Simulation summary

gas-phase protolysis of cyclopentadienylindium(I) with HI to InI + CpH
functional: ωB97X-D3(BJ)
r_In–I (new bond in product 1): 2.70 Å
Mayer bond order of the first product's new indium–iodine bond: 1.00
Hirshfeld charge of In in the first product: 0.30 e
r(H–C) for the bond formed in the second product: 1.11 Å
Mayer bond order of the second product's new hydrogen–carbon bond: 0.92